We ran r²SCAN on ZnIrNb (space group #187) and found that its volume is 15 Å³ per atom. When MoWN (space group #10) is calculated with PET-OMAD-S (machine-learned potential), the volume is 12 Å³ per atom.